amorphous InGaZnO4 (cooled at 3 K/ps), O atom (neighbours Ga at 1.86 Å (which has 4 O), Ga at 1.99 Å (5 O), In at 2.23 Å (5 O), In at 2.28 Å (5 O); 2.23 Å from the defect) at an O vacancy holding one H (charge -1; as H on metal; the missing O was bonded to 3 In; nearest metals In at 1.6 Å, In at 2.1 Å, In at 2.2 Å, Ga at 2.9 Å and Ga at 3.5 Å); r²SCAN (remark: not checked against measurements; a learned potential made the glass; metals trap two of the electrons, and in HSE06 such forms are almost never as stable as charge +1; without the cell's charged background, about 0.2 eV higher per unit of positive charge; with the core hole its sign may differ); initial-state O 1s binding-energy shift (relative to its element's mean in the defect-free film) 0.32 eV; initial-state O 1s binding-energy shift (relative to the same atom without the defect) 0.55 eV